Simulation summary

At the RPBE on r²SCAN geometries level, dissolved Na in TaC (Fm-3m) (rich limits set by the pure elements or spontaneous vacancies, ignoring other compounds) (remark: the same calculation in r2SCAN missed its lab check) shows an equilibrium activation energy for diffusion by the Ta vacancy mechanism, relative to its most stable site (Ta-rich limit) of 7.80 eV and an activation energy for Ta-vacancy-mediated diffusion at equilibrium under C-rich conditions, referenced to the most stable site of 7.39 eV.
At the r²SCAN level, dissolved Ga in TaN (P-62m) (rich limits set by the pure elements or spontaneous vacancies, ignoring other compounds) (remark: this method missed its lab check; may not be converged with the cell's size; this route is in doubt) shows an equilibrium activation energy for diffusion by the Ta vacancy mechanism, relative to its most stable site (Ta-rich limit) of 7.32 eV and an activation energy for Ta-vacancy-mediated diffusion at equilibrium under N-rich conditions, referenced to the most stable site of 4.62 eV.